Compound & Symmetry & Theory & Mean atomic volume [A^3/atom] \\
\hline
Ge2S3F2 & P21/c & r²SCAN+rVV10 & 21.1 \\
AlTaWO₇ & P2₁/c & r²SCAN+rVV10 & 10.7 \\
Co₃In₂P₄ & I4/mmm & r²SCAN+rVV10 & 14.4 \\
K₁₀MgSc₈GeS₂₀ & P2 & HSE06 & 22.8 \\